According to DD-RSH-CAM, molybdenum-site potassium (K_Mo) in 2H-molybdenum(IV) sulfide (remark: a lower state may be missing) has a lower limit of the stable charge states of -2 e.